Calculations on an O vacancy with added 2 F near the interface of amorphous HfO2 on monolayer WS2 (1.1 Å into the amorphous HfO2 from interface 1) with r2SCAN+rVV10 (remark: one site in one model; shallow levels aren't counted) yield a stable charge across the gap of monolayer WS2 of 0.00 e.